DFT results

r²SCAN run on Ir₃Ba₂O₉ [I23, no. 197] finished: density = 7.82 g cm⁻³, formation energy with respect to competing phases = -6 meV per atom, energy of cohesion = 5.24 eV/atom, electronic DOS g(E_F) = 0.33 per eV per atom
r2SCAN+rVV10 run on ordered MgSn₀.₅Ge₀.₅P₂ [I4̄, no. 82] finished: density = 3.24 g cm⁻³, formation energy with respect to competing phases = 11 meV per atom, energy of cohesion = 3.56 eV/atom
r²SCAN run on W₂CaO₆ [Pnma, no. 62] finished: density = 7.47 g cm⁻³, energy of cohesion = 6.43 eV/atom, electronic DOS g(E_F) = 0.313 per eV per atom
r²SCAN run on TiHf₁₂N₇F [P1, no. 1], spin-paired calculation finished: density = 12.77 g cm⁻³, energy of cohesion = 6.89 eV/atom, electronic DOS g(E_F) = 0.498 per eV per atom
r²SCAN run on dolomite-type SrSn(BO3)2 [R-3] finished: density = 4.51 g cm⁻³, formation energy with respect to competing phases = -22 meV per atom, energy of cohesion = 6.04 eV/atom
r²SCAN run on ZnAg₃F₆ [P2₁/c, no. 14] finished: density = 6.16 g cm⁻³, formation energy with respect to competing phases = 15 meV per atom, energy of cohesion = 3.17 eV/atom
r2SCAN+rVV10 run on Cd5TeSe4 [P3m1] finished: density = 5.64 g cm⁻³, formation energy with respect to competing phases = 12 meV per atom, energy of cohesion = 2.67 eV/atom
r2SCAN+rVV10 run on SrGa2As2 [P2/m] finished: density = 5.20 g cm⁻³, formation energy with respect to competing phases = -23 meV per atom, energy of cohesion = 3.62 eV/atom [experimental value: density 5.175 g/cm³ (monoclinic, 200 K, X-ray density)]
r²SCAN run on Ti₁₁ThLa₂₄O₆₀ [Pm, no. 6] finished: density = 5.57 g cm⁻³, formation energy with respect to competing phases = 19 meV per atom, energy of cohesion = 7.03 eV/atom
r2SCAN+rVV10 run on RhScGe [Pnma, no. 62] finished: density = 7.40 g cm⁻³, formation energy with respect to competing phases = -60 meV per atom, energy of cohesion = 5.75 eV/atom, electronic DOS g(E_F) = 0.33 per eV per atom
r2SCAN+rVV10 run on CIPS (copper indium phosphorus sulfide) finished: density = 3.42 g cm⁻³, formation energy with respect to competing phases = 1 meV per atom, energy of cohesion = 3.67 eV/atom
vdW-DF-cx run on YAgBi2 [P4/nmm] finished: density = 10.04 g cm⁻³, formation energy with respect to competing phases = -22 meV per atom, electronic DOS g(E_F) = 0.28 per eV per atom
r2SCANh run on CuMg₁₆Sr₇P₁₆ [Cm, no. 8] finished: density = 2.83 g cm⁻³, formation energy with respect to competing phases = 60 meV per atom
r²SCAN run on Zr₅S₂ [C2/c, no. 15] finished: density = 6.28 g cm⁻³, formation energy with respect to competing phases = 58 meV per atom, energy of cohesion = 5.91 eV/atom, electronic DOS g(E_F) = 0.57 per eV per atom
r²SCAN run on Zr6FeTe2 [P-62m] finished: density = 7.42 g cm⁻³, formation energy with respect to competing phases = -7 meV per atom, energy of cohesion = 5.36 eV/atom, electronic DOS g(E_F) = 0.59 per eV per atom
r²SCAN run on magnesium boronitride [P6₃/mmc, no. 194] finished: density = 2.42 g cm⁻³, formation energy with respect to competing phases = 12 meV per atom, energy of cohesion = 4.71 eV/atom [experimental value: density 2.4 g/cm³ (hexagonal, Mg3BN3(I), low-pressure phase, calculated from lattice parameters)]